When a neutral La vacancy in Ba2La2ZnW2O12 in R-3 (38-atom cell, from the pure elements) is calculated with DFT (r2SCAN), the formation energy is 13.87 eV.